[rev-vdW-DF2] cluster of 5 Zn atoms on the bare monoclinic HfO2(-111) surface, without surface reaction (remark: the same calculation in r2SCAN+rVV10 missed its lab check; the flat form isn't level): energy of the heaped or upright form less the flat-lying form = -0.27 eV